Calculated properties

SiC (P63mc), V on Si's site at the Si core of the basal 90° Shockley partial, 4H polytype, Burgers vector 1/3⟨1-100⟩, line along ⟨11-20⟩, glide plane (0001), core structure: glide set, with the double-period reconstruction, one defect per 12.3 Å of line by HSE06 on r2SCAN geometries (remark: the same calculation in r2SCAN missed its lab check in Si) -> E_b to the dislocation (E_b > 0 attractive), E_F − E_VBM = 0.6 eV 0.97 eV, E_b to the dislocation (E_b > 0 attractive), E_F − E_VBM = 2.91 eV 1.08 eV
isolated system of one neutral manganese atom and one neutral xenon atom, unrestricted formalism, lowest electronic state obtained by scalar-relativistic r2SCAN -> number of unpaired electrons (n_α − n_β) at r = 0.3 Å 1, number of unpaired electrons (n_α − n_β) at r = 0.35 Å 1, number of unpaired electrons (n_α − n_β) at r = 0.4 Å 1, number of unpaired electrons (n_α − n_β) at r = 0.45 Å 1, number of unpaired electrons (n_α − n_β) at r = 0.5 Å 1, number of unpaired electrons (n_α − n_β) at r = 0.6 Å 1
dissociation of adsorbed HCHO into CH2* and O* on Al-terminated RuAl(100) by optB88-vdW//rev-vdW-DF2 (remark: the same calculation in rev-vdW-DF2 missed its lab check) -> energy barrier for the surface reaction from the adsorbed initial state 0.79 eV, transition-state energy referenced to the vapour-phase reactant -1.21 eV
bare (100) face of TiN, dicarbonyl(methylcyclopentadienyl)(nitrosyl)molybdenum adsorbed on a full inhibitor layer of butanethiol (bound by BuSH → C4H9S* + ½ H2; 5.6 per nm²), less one molecule per cell,, supercell area of 1.78 nm² by r2SCAN+rVV10 (remark: the reference layer relaxed to a lower form) -> shortest oxygen–hydrogen distance, from the molecule to an inhibitor 2.46 angstrom, h(Mo) of the precursor above the uppermost heavy atom of the unperturbed layer 2.1 angstrom, q_Bader of the adsorbed molecule -0.02 e